DFT results

Q: What does r2SCAN+rVV10 give for (cyclopentadienyl)tris(dimethylamido)hafnium adsorbed on a full inhibitor layer of 1-octanethiol (bound by OctSH → C8H17S* + ½ H2; 6.1 per nm²), less one molecule per cell, on pristine W(110) (slab cell with a surface area of 1.48 nm²)?
A: The minimum interatomic distance between N of the adsorbed molecule and H of the inhibitor layer is 2.71 Å, the h(Hf) of the precursor above the uppermost heavy atom of the unperturbed layer is 3.5 Å and the net QTAIM (Bader) charge of the adsorbed species is 0.00 e.